crystal & space group & case & theory & mean linear thermal expansion coefficient from 300 to 1200 K by molecular dynamics with a DFT-corrected potential [ppm/°C] & α$_{max}$ − α$_{min}$ among the a, b and c axes (300 K to 1200 K, MD, DFT-corrected potential) [ppm/°C] & magnitude of the average coefficient of linear thermal expansion between 300 and 1200 K [ppm/°C] \\
\hline
AlPO$_4$ & C2 & temperature: 1200 & PET-MAD corrected by r²SCAN & -2.9 & 3.1 & 2.9 \\
Hf$_2$O(PO$_4$)$_2$ & C2/m & temperature: 1200 & PET-MAD corrected by r²SCAN & 2.8 & 13.6 & 2.8 \\